Computed values

monoclinic hafnium oxide, Ba_{Hf}-Ba_{Hf} associate / hybrid DFT (HSE06) (remark: shallow levels aren't counted) / lower limit of the stable charge-state range: -4 e